Simulation summary

- hexagonal tungsten molybdenum nitride W2MoN3 (space group P-6m2), neutral N vacancy defect (next to 6 W), 24-atom cell: DFT (r2SCAN) density of states within about 0.4 eV of the Fermi level 0.481 states/eV per atom
- trigonal LaLuO3 (lanthanum lutetium oxide) (space group P3m1), (11-20) surface, 7.5 Å film: DFT (r2SCAN) ionization energy 4.37 eV